First-principles data

Calculations on Co2Sn3Pb (#42) with DFT (r2SCAN) yield a V/N of 18.7 Å^3/atom. With DFT (r2SCAN), we obtain for Mg3Zn3SnO8 (C2/m) a V/N of 10.5 Å^3/atom. With PBE0+SOC, we obtain for CsSiO6I (#149) a V/N of 15.9 Å^3/atom. With hybrid DFT (HSE06), we obtain for Al3Ga2As5 (Imm2) a V/N of 22.9 Å^3/atom.